We ran PBEsol on Sr3RhSi [P4/nmm, no. 129] (wavelength: 633, thickness: 10) and found that its average 400–700 nm optical absorption per particle volume for a small spherical nanoparticle in water is 39.5 μm² per μm³, its average 700–1350 nm optical absorption per particle volume for a small spherical nanoparticle in water is 8.1 μm² per μm³ and its average interband ε_2 from 800 to 2500 nm is 30.3. When GeSb4Te4 [P-3m1, no. 164] is calculated with r²SCAN+rVV10, the average 400–700 nm optical absorption per particle volume for a small spherical nanoparticle in water is 6.9 μm² per μm³. When Pd3Pt5P [Cmcm] (wavelength: 633, thickness: 10) is calculated with PBEsol, the average 400–700 nm optical absorption per particle volume for a small spherical nanoparticle in water is 14.8 μm² per μm³, the average 700–1350 nm optical absorption per particle volume for a small spherical nanoparticle in water is 3.1 μm² per μm³ and the average interband ε_2 from 800 to 2500 nm is 72.1. We ran PBEsol on Sr2RhHg [Fm-3m] (wavelength: 633, thickness: 10) and found that its average 400–700 nm optical absorption per particle volume for a small spherical nanoparticle in water is 31.4 μm² per μm³, its average 700–1350 nm optical absorption per particle volume for a small spherical nanoparticle in water is 5.6 μm² per μm³ and its average interband ε_2 from 800 to 2500 nm is 20.0. When BaSrNb2O6 [Fm-3m, no. 225] (wavelength: 633, thickness: 10) is calculated with PBEsol, the average 400–700 nm optical absorption per particle volume for a small spherical nanoparticle in water is 9.2 μm² per μm³, the average 700–1350 nm optical absorption per particle volume for a small spherical nanoparticle in water is 49.2 μm² per μm³ and the average interband ε_2 from 800 to 2500 nm is 0.3. When AgAl2 [I4/mmm, no. 139] (wavelength: 633, thickness: 10) is calculated with PBEsol, the average 400–700 nm optical absorption per particle volume for a small spherical nanoparticle in water is 6.3 μm² per μm³, the average 700–1350 nm optical absorption per particle volume for a small spherical nanoparticle in water is 1.7 μm² per μm³ and the average interband ε_2 from 800 to 2500 nm is 27.4. We ran PBEsol on NaBaNiGa [Cmcm, no. 63] (wavelength: 633, thickness: 10) and found that its average 400–700 nm optical absorption per particle volume for a small spherical nanoparticle in water is 35.9 μm² per μm³, its average 700–1350 nm optical absorption per particle volume for a small spherical nanoparticle in water is 9.9 μm² per μm³ and its average interband ε_2 from 800 to 2500 nm is 28.8. We ran r²SCAN on Ni5Te4 [Pmm2, no. 25] (wavelength: 633, thickness: 10) and found that its average 400–700 nm optical absorption per particle volume for a small spherical nanoparticle in water is 26.4 μm² per μm³, its average 700–1350 nm optical absorption per particle volume for a small spherical nanoparticle in water is 6.4 μm² per μm³ and its average interband ε_2 from 800 to 2500 nm is 36.1.